{"compound": "BaPd3O4", "space_group": "Cmmm", "method": "r2SCAN", "mean atomic volume [Å³/atom]": 16}
{"compound": "hexagonal Y₆CoBiSb", "space_group": "P-6, No. 174", "system": "under biaxial strain of +3% in the (10-10) plane", "method": "PBEsol", "mean atomic volume [Å³/atom]": 27}
{"compound": "trigonal dithallium selenide (Tl₂Se)", "space_group": "P-3m1, No. 164", "method": "rMS-RPBEl", "mean atomic volume [Å³/atom]": 36}
{"compound": "trigonal Ba₃Au₂Zn₂P₄", "space_group": "P-3m1, No. 164", "system": "under biaxial strain of -3% in the (0001) plane", "method": "optPBE-vdW", "mean atomic volume [Å³/atom]": 24}
{"compound": "monoclinic Nb₂Mo₅", "space_group": "C2/m, No. 12", "method": "PBEsol", "mean atomic volume [Å³/atom]": 16}
{"compound": "orthorhombic Ta₄ReWMnV", "space_group": "Pmm2, No. 25", "method": "HSE06", "mean atomic volume [Å³/atom]": 16}
{"compound": "monoclinic RbAlP", "space_group": "C2/m, No. 12", "system": "uniaxial strain ε = +0.8% along [010]", "method": "PBEsol", "mean atomic volume [Å³/atom]": 25}
{"compound": "tetragonal LaAg₂Sn₂", "space_group": "I4/mmm, No. 139", "method": "PBEsol", "mean atomic volume [Å³/atom]": 24}
{"compound": "tetragonal ZrNbGa", "space_group": "I4/mmm, No. 139", "system": "uniaxial strain ε = +3% along [110]", "method": "PBEsol", "mean atomic volume [Å³/atom]": 19}
{"compound": "monoclinic Ag₄Cd₂SnGeS₈", "space_group": "Pm, No. 6", "system": "under 1.5 GPa pressure", "method": "PBEsol", "mean atomic volume [Å³/atom]": 22}
{"compound": "Nb2RuIrO8", "space_group": "Imm2", "system": "+0.5% biaxial strain in the (001) plane", "method": "TM", "mean atomic volume [Å³/atom]": 11}
{"compound": "tetragonal Ag₂MgSiO₄", "space_group": "I-4, No. 82", "system": "under 2 GPa pressure", "method": "HSE06", "mean atomic volume [Å³/atom]": 13}
{"compound": "Rb3FeH6", "space_group": "Fm-3m", "method": "B1WC", "mean atomic volume [Å³/atom]": 15}
{"compound": "rhombohedral Sc₆MoO₁₂", "space_group": "R-3, No. 148", "method": "PBEsol", "mean atomic volume [Å³/atom]": 11}
{"compound": "orthorhombic TiNiPtCu", "space_group": "Pmmm, No. 47", "system": "under 6 GPa pressure", "method": "r2SCAN", "mean atomic volume [Å³/atom]": 13}
{"compound": "tetragonal MgY₂", "space_group": "I4/mmm, No. 139", "system": "under biaxial strain of +2.25% in the (100) plane", "method": "r2SCAN+SOC", "mean atomic volume [Å³/atom]": 30}